1. gas-phase dissociation ScCl2(NHtBu)⁻ → ScCl(NHtBu) + Cl⁻: ωB97M-V//ωB97X-D3(BJ) (remark: not checked against measurements) ΔE_diss(0 K) 2.92 eV
2. InGaZnO4 in P2/m, Ga on Zn's site next to a vacancy of Zn, with its cations ordered, net spin 1 μB at charge +2 and 0 μB at charge +1: HISS (remark: one charge is never the lowest (negative U)) ΔQ in the one-dimensional configuration coordinate diagram (+2/+1) 3.09 amu^½ Å, largest shift in atomic position between the relaxed +2 and +1 charge states 0.26 Å
3. MoC in P-6m2, #187, Ga dissolved, element-rich limits at μi = μi(pure element) or where a vacancy formation energy reaches zero, other compounds neglected: optB86b-vdW on r2SCAN geometries (remark: not checked against measurements) activation energy for interstitial diffusion at equilibrium under Mo-rich conditions, referenced to the most stable site 4.13 eV, activation energy for interstitial diffusion at equilibrium under C-rich conditions, referenced to the most stable site 4.58 eV
4. α-quartz SiO2(0001) with 9.7 geminal silanols per nm², reaction O-H* + WF6 → O-WF5* + HF (first ligand exchange), 1.44 nm² cell: transition-state theory on rev-vdW-DF2//r2SCAN+rVV10 (remark: r2SCAN+rVV10 missed its lab check on barriers; a lower path may exist) log10 of the pseudo-first-order rate constant (s⁻¹) for reaction of a free site with the gas at 1 Torr and 100 °C -8.9, log10 of the pseudo-first-order rate constant (s⁻¹) for reaction of a free site with the gas at 1 Torr and 200 °C -6.9, log10 of the pseudo-first-order rate constant (s⁻¹) for reaction of a free site with the gas at 1 Torr and 300 °C -5.6, log10 of the pseudo-first-order rate constant (s⁻¹) for reaction of a free site with the gas at 1 Torr and 400 °C -4.7, log10 surface reaction rate constant (s⁻¹, from the adsorbed state, 100 °C) -0.7, log10 surface reaction rate constant (s⁻¹, from the adsorbed state, 200 °C) 1.7
5. single Mn atom adsorbed at the B step edge (triangular microfacet) of Pt(111): transition-state theory on PBEsol (remark: the same calculation in r2SCAN+rVV10 missed its lab check on barriers) terrace hopping rate per path at 25 °C 2.9e+09 s⁻¹, terrace hopping rate per path at 100 °C 1.1e+10 s⁻¹, terrace hopping rate per path at 250 °C 5.4e+10 s⁻¹
6. β-Si3N4(10-10) with 4.5 NH2 and 4.5 NH per nm², etch step (*N)3SiF + H2O(g) → (*N)2SiF(OH) + *NH (H2O breaking the Si-N back bond), 1.32 nm² cell: r2SCAN+rVV10 calculated initial thin-slab band gap including surface states 4.27 eV
7. CH3NC at Ni-terminated Ni2Si(100) (δ phase, b < a < c axis convention) precovered by 15.3 Si per nm², surface cell area 1.05 nm²: rev-vdW-DF2 (remark: this method missed its lab check on clean surfaces) E_form (ref. CH4(g), NH3(g), H2(g)) 2.71 eV, change in adsorbate binding energy from the clean surface (positive = weakened, negative = strengthened) 0.28 eV
8. amorphous phase of In-Ga-Zn-O with 1:1:4 cation stoichiometry, O atom (neighbours Zn at 1.92 Å (which has 4 O), Zn at 2.04 Å (4 O), Ga at 2.08 Å (4 O), In at 2.12 Å (5 O); 2.49 Å from the defect) at an O vacancy (charge 0; the missing O was bonded to 2 Ga and 2 Zn; nearest metals Ga at 1.5 Å, Ga at 1.6 Å, Zn at 2.5 Å, Zn at 2.8 Å and Zn at 3.3 Å): r2SCAN with half a core hole (remark: such values missed their lab check; a learned potential made the glass; includes a lasting rearrangement of the glass) E_onset(with defect) − E_onset(without defect) for the same atom's O K-edge absorption -0.22 eV, shift in the center of gravity of the O K-edge absorption relative to the same atom without the defect -0.14 eV
9. zinc-blende CdTe in F-43m, #216, P replacing Te paired with P replacing Te, charge +1, C2v symmetry, local vibrational mode: the highest of 5, shared by the defect's P and P: PBEsol at r2SCAN's lattice harmonic vibrational frequency (64-site supercell, single k-point) 453 1/cm
10. silicon dangling bond back-bonded to three silicon atoms near the interface of HfSiO4 with Si(001), 0.5 Å into the Si from interface 2, the lower (001) face of Si against HfSiO4, total charge 0, reaction: Si• + HCl → Si-Cl + H: LC-ωPBE (remark: one path at one site in one model; a route with other bond changes is lower; the released atom ends up bonded, not free; not checked against measurements) saddle-point energy relative to the neutral dangling bond and HCl at infinite separation 1.48 eV
11. indium zinc oxide (amorphous, 1 In per 3 Zn), O atom (bonded to 2 In and 2 Zn at 1.93 to 2.55 Å), quenched structure 7, no defects: HSE06 on r2SCAN geometries (remark: such values missed their lab check; a learned potential made the glass) ¹⁷O quadrupole coupling constant (C_Q) -2.64 MHz
12. substitutional Nb on the Ti site 1.3 Å below the Si-terminated C49-TiSi2(021) surface, a < c < b axis convention: rev-vdW-DF2 (remark: the real surface would probably be partly covered by its own adatoms) height of Nb relative to the top atomic plane of the clean surface -1.32 Å, deviation of the niobium atom from the regular lattice position 0.03 Å, r(Nb–nearest Si) 2.57 Å, Bader charge of the niobium atom 0.82 e, largest atomic displacement in the host lattice 0.04 Å
13. elementary step CCCHCHCHCC* + * → CCHCHCHCC* + C* on Rh(100): harmonic transition-state theory on optB88-vdW//rev-vdW-DF2 (remark: the same calculation in rev-vdW-DF2 missed its lab check on barriers; the barrier may be far too high, as the path may not begin at the reactant's lowest pose) log10(k1/s⁻¹), forward step, T = 200 °C -1.0, log10(k1/s⁻¹), forward step, T = 300 °C 1.6, log10(k1/s⁻¹), forward step, T = 400 °C 3.5, lg(k_rev/s⁻¹) at 300 °C, site-normalised, unit coverages -3.7
14. cubic ZnS (F-43m) with Br on 3.12% of the S sites (8.0×10²⁰ cm⁻³), periodic array of neutral dopants, at the undoped r2SCAN lattice, no spin-orbit coupling: HSE06 on r2SCAN geometries (remark: this method missed its lab check; the sampled k-points may miss some valleys) optical effective mass of electrons m*_opt 0.422 mₑ, unscreened plasma energy ħω_p 1.61 eV
15. monoclinic Ga2O3, Li replacing Ga paired with the O vacancy, 3 Ga around the O site (mean 1.91 Å) and 6 O around the Ga site (mean 2.00 Å), M = 1 μ_B for charge -1, 0 μ_B for charge -2, charge -2 in its metastable form: HISS (remark: one charge is never the lowest (negative U)) ΔQ in the one-dimensional configuration coordinate diagram (-1/-2) 6.33 amu^½ Å, largest shift in atomic position between the relaxed -1 and -2 charge states 0.66 Å
16. Ni in Fm-3m, #225, stretched along [111], otherwise unconstrained: DFT (PBEsol) length of the most stretched Ni–Ni bond at 0% tensile strain 2.450 Å, length of the most stretched Ni–Ni bond at 1% tensile strain 2.465 Å, length of the most stretched Ni–Ni bond at 2.5% tensile strain 2.487 Å, length of the most stretched Ni–Ni bond at 5% tensile strain 2.525 Å, length of the most stretched Ni–Ni bond at 7.5% tensile strain 2.564 Å, length of the most stretched Ni–Ni bond at 10% tensile strain 2.604 Å
17. InF2(H2O)-NHIn(OH)2(H2O) cluster model of InN at the intermediate of its aqueous In-N bond cleavage by HF with H3O⁺, 3 further explicit waters, etchant at 1 mol/L, its parts already together, a path on which the metal first binds the new group; at this point: with the bond whole and a new group other than water on the metal: ωB97M-V/SMD//B3LYP-D4 Wiberg index of the scissile In–N bond to the leaving group 0.46, IAO-derived charge of the indium center 1.62 e, q_IAO(leaving N) -0.99 e
18. (10-10) surface of AlN, capped with one OH per top-layer Al and one H per top-layer N, in which 1.1 OH per nm² have been replaced by Br, reaction OH(surface) + HBr(g) → Br(surface) + H2O(g), 0.93 nm² surface cell: r2SCAN+rVV10 (remark: not checked against measurements; the starting surface has a lower form) avg. reaction energy, zero to current coverage -0.18 eV
19. monoclinic ZrO2, Mn replacing Zr, net spin moment: 1 μB for charge +2, 2 μB for charge +1: DD-r2SCAN (remark: the spin is unsure; may be a broken-symmetry spin state; such values missed their lab check) relaxation energy in charge state +2, from the equilibrium geometry of charge state +1 1.02 eV, Huang–Rhys factor in charge state +2, starting from the geometry of charge state +1 26, effective phonon energy ħΩ in charge state +2, along the +2/+1 configuration coordinate 33 meV, relaxation energy in charge state +1, from the equilibrium geometry of charge state +2 1.05 eV, Huang–Rhys factor in charge state +1, starting from the geometry of charge state +2 24, effective phonon energy ħΩ in charge state +1, along the +2/+1 configuration coordinate 37 meV
20. Zn substituting for Hf near the a-HfO2/a-InGa3Zn2O8 interface, within a-HfO2, 2.5 Å beyond interface 2, first shell of 6 O: HSE06 hybrid DFT (remark: one site in one model; includes a wider rearrangement of the stack; involves a charge at which the stack's own anions bond to each other; not converged with the cell's size; this method missed its lab check; includes rebonding) ΔQ = (Σ mi ΔR_i²)^½ between charge states +2 and 0 26.3 amu^½ Å
21. O3≡Ge• dangling bond near the GeO2/Ge(111) interface, depth in a-GeO2 = 5.9 Å, relative to interface 2: HSE06 hybrid DFT (remark: one site in one model) total spin magnetisation in charge state 0 1 μB, shortest bond length of the Ge atom, to O, charge state 0 1.757 Å, intrinsic atomic orbital charge, Ge atom, q = 0 1.28 e, highest Hirshfeld atomic spin density, on Ge, q = 0 0.60 μB
22. amorphous In-Ga oxide (In:Ga = 3:1), O atom (bonded to 4 In; 2.66 Å from the defect) at an O vacancy holding one H (charge +1; as H on metal; the missing O was bonded to 4 In; nearest metals In at 1.9 Å, In at 2.3 Å, In at 2.6 Å, In at 2.8 Å and In at 3.3 Å): r2SCAN meta-GGA (remark: such values missed their lab check; a learned potential made the glass; the sign means little, as η is near 1) ¹⁷O quadrupole coupling constant (C_Q) 0.95 MHz, quadrupole asymmetry parameter η 0.96
23. bare monoclinic HfO2(-111), surface Hf atom (bonded to 6 O, and to C of the adsorbate; 1.3 Å below the adsorbate-free surface's top heavy atom) beside intact adsorbed hexafluorobutadiene, coverage 0.76 per nm²: r2SCAN+rVV10 (remark: at best metastable, as a reacted form is lower) d_min(Hf–O) 2.05 Å, longest Hf–O bond 2.24 Å, Hf–C bond length to the adsorbate 2.39 Å
24. wurtzite GaN in P63mc, #186, In replacing Ga paired with a N self-interstitial, net spin moment: 1 μB for charge 0, 0 μB for charge -1: DD-r2SCAN (remark: the pair isn't bound at some charges; such values missed their lab check) relaxation energy in charge state 0, from the equilibrium geometry of charge state -1 0.90 eV, Huang–Rhys factor in charge state 0, starting from the geometry of charge state -1 26, effective phonon energy ħΩ in charge state 0, along the 0/-1 configuration coordinate 30 meV, relaxation energy in charge state -1, from the equilibrium geometry of charge state 0 0.88 eV, Huang–Rhys factor in charge state -1, starting from the geometry of charge state 0 23, effective phonon energy ħΩ in charge state -1, along the 0/-1 configuration coordinate 35 meV